Calculated properties

r²SCAN+rVV10 predicts that a surface Ru atom (bonded to 2 H and 9 Ru, and to N of the adsorbate; 0.1 Å above the adsorbate-free surface's top heavy atom; one of 2 alike) beside reacted NH (turned into NH2 (with H from the slab, on Ru)) on ruthenium (0001) bearing a complete H adlayer in the fcc positions (θ = 0.99 nm⁻²) (remark: other products may be lower) has a shortest Ru-H bond distance of 1.85 Å, a longest Ru–H bond of 1.87 Å, a shortest Ru–Ru bond length of 2.57 Å, a longest Ru–Ru bond length of 2.77 Å and a substrate–adsorbate bond distance d(Ru–N) of 2.09 Å.